First-principles data

Crystal & Case & Theory & Remark & Result \\
\hline
substitutional In at the Si site 0.7 Å below the Si/Ti-terminated TiSi(210) surface & axes b < c < a, In relaxes off the site & BEEF-vdW on rescaled rev-vdW-DF2 geometries & the same calculation in rev-vdW-DF2 missed its lab check on pure metals & substitution energy of In for Si (In referenced to gas-phase InH$_3$ minus 3/2 H$_2$, Si to solid Si) -0.34 eV; E$_{seg}$ (vs. equivalent site 5.0 Å deep, negative when this site is preferred) -0.87 eV \\
substitutional Ti at the Co site 3.8 Å below the Co/Si-terminated CoSi$_2$(110) surface & off-site relaxation of Ti & r2SCAN+rVV10 on rescaled rev-vdW-DF2 geometries & the same calculation in rev-vdW-DF2 missed its lab check on pure metals; metastable, as the impurity lies lower away from the site & substitution energy ΔE$_{sub}$ (Ti source: solid Ti, Co sink: bulk ferromagnetic Co) 1.93 eV \\
Sb on Ta's site in amorphous Cu50Ta50 & mean over sites & RPBE on r2SCAN geometries & not checked against measurements; a learned potential made the glass; only 2 sites gave a value & formation energy of the substitutional atom, bulk Sb and Ta references 0.20 eV \\
Zr in place of one Si atom 5.1 Å below the Si-terminated PtSi(011) surface & axes b < a < c & r2SCAN+rVV10 on rescaled rev-vdW-DF2 geometries & the same calculation in rev-vdW-DF2 missed its lab check on pure metals & E$_{sub}$ (Zr replacing Si, solid Zr and Si as references) 0.28 eV \\
Ge at an Ta site in a-Ta$_{39}$Al$_{14}$N$_{47}$ & mean value over the sites sampled & r²SCAN & not checked against measurements; a learned potential made the glass & formation energy of the substitutional atom, bulk Ge and Ta references 2.51 eV \\
one Ag solute atom at a substitutional site 5.2 Å under the FM Ni(100) surface & - & rev-vdW-DF2 & this method missed its lab check on pure metals & substitution energy ΔE$_{sub}$ (Ag source: solid Ag, Ni sink: bulk ferromagnetic Ni) 1.10 eV \\
single Sc-for-Mo substitution 4.1 Å under the terminating Si plane of Mo$_3$Si(110) & - & rev-vdW-DF2 & this method missed its lab check on pure metals & E$_{sub}$ (Sc replacing Mo, solid Sc and Mo as references) -0.11 eV \\
single Ge-for-Si substitution 0.4 Å under the terminating Sc plane of ScSi(010) & c shortest, b longest axis (c < a < b) & RPBE on rescaled rev-vdW-DF2 geometries & the same calculation in rev-vdW-DF2 missed its lab check on pure metals; run without spin, though it may be magnetic & E$_{sub}$ (Ge replacing Si, solid Ge and Si as references) -0.06 eV \\
substitutional Nb at the Si site 2.6 Å below the Si-terminated (011) surface of MnP-type RhSi & lattice constants ordered b < a < c & BEEF-vdW on rescaled rev-vdW-DF2 geometries & the same calculation in rev-vdW-DF2 missed its lab check on pure metals & E$_{sub}$ (Nb replacing Si, solid Nb and Si as references) 1.43 eV \\
δ-Ni$_2$Si(100) slab in which one Si atom 3.1 Å below the Ni-terminated surface is replaced by Pd & lattice constants ordered b < a < c & rev-vdW-DF2 & this method missed its lab check on pure metals; the clean slab may be magnetic; a whole plane shifted sideways, so it may depend on the slab's size & E$_{sub}$ (Pd replacing Si, solid Pd and Si as references) 2.25 eV \\
single Ir-for-Ta substitution 4.2 Å under the terminating Si plane of TaSi$_2$(10$\bar{1}$2) & - & RPBE on rescaled rev-vdW-DF2 geometries & the same calculation in rev-vdW-DF2 missed its lab check on pure metals & E$_{sub}$ (Ir replacing Ta, solid Ir and Ta as references) 1.04 eV \\
La at an Cu site in a-Cu$_{50}$Ta$_{50}$ & mean value over the sites sampled & PBEsol on r2SCAN geometries & not checked against measurements; a learned potential made the glass; only 2 sites gave a value & formation energy of the substitutional atom, bulk La and Cu references 2.19 eV \\
Ge_Ti defect at a depth of 1.3 Å in Si-terminated C49-TiSi$_2$(021) & axes a < c < b, Ge shifts off its nominal site & BEEF-vdW on rescaled rev-vdW-DF2 geometries & the same calculation in rev-vdW-DF2 missed its lab check on pure metals; the real surface would probably be partly covered by its own adatoms; a host atom moved far off its site & E$_{sub}$ (Ge replacing Ti, solid Ge and Ti as references) 2.59 eV \\
Br at one N site 2.4 Å deep in the N-terminated ε-TaN(10$\bar{1}$1) slab & - & RPBE on rescaled rev-vdW-DF2 geometries & the same calculation in rev-vdW-DF2 missed its lab check on pure metals; metastable, as the impurity lies over 1 eV lower away from the site & E$_f$(Br_N) with μ_Br = E(HBr, g) − ½ E(H$_2$) and μ_N = E(NH$_3$, g) − 3/2 E(H$_2$) 7.28 eV; E$_{seg}$ (vs. equivalent site 4.8 Å deep, negative when this site is preferred) -0.27 eV \\
Si-terminated (112) slab of tetragonal MoSi$_2$ with Ir substituted at one Si site 0.5 Å below the surface & - & BEEF-vdW on rescaled rev-vdW-DF2 geometries & the same calculation in rev-vdW-DF2 missed its lab check on pure metals; metastable, as a structure with a displaced host atom lies lower & E$_{sub}$ (Ir replacing Si, solid Ir and Si as references) 0.34 eV; E$_{seg}$ (vs. equivalent site 4.4 Å deep, negative when this site is preferred) -2.29 eV \\
Ta at an Zr site in a-Zr$_{41}$Si$_{11}$N$_{48}$ & mean value over the sites sampled & RPBE on r2SCAN geometries & not checked against measurements; a learned potential made the glass & formation energy of the substitutional atom, bulk Ta and Zr references 0.98 eV \\